- AlN(10$\bar{1}$0) terminated by one OH per surface Al atom and one H per surface N atom, recoil ejection of NH from the surface, recoil group: whole NH, direction: outward normal, N-Al bonds to surface: 3, depth of group's N below highest atom: 2.25 Å, cell: 0.93 nm², temperature: 0 K: r²SCAN mean length of its N-Al bonds to the surface before the kick 1.89 Å, N-H interatomic distance within the group, before the kick 1.03 Å, Σq_Bader of the group before the kick -1.60 e, atoms-in-molecules (AIM) charge on the kicked N before the impulse -2.07 e, mean Bader charge on the bonded Al neighbors before the kick 2.41 e